Computed values

Compound & System & Theory & Remark & C_Q(¹⁷O) [MHz] \\
\hline
low-density non-crystalline InGaZnO$_4$ (mass density 4.75 g/cm³) & O atom (bonded to 2 In and 1 Ga; to 1 In, 1 Ga and 1 Zn without the defect; 3.49 Å from the defect) at interstitial H (charge +1; as a hydroxyl; nearest metals Ga at 2.5 Å, Ga at 2.7 Å, In at 2.8 Å, Ga at 3.3 Å and Ga at 3.9 Å) & LAK on r2SCAN geometries & such values missed their lab check; a learned potential made the glass; includes a lasting rearrangement of the glass & -4.56 \\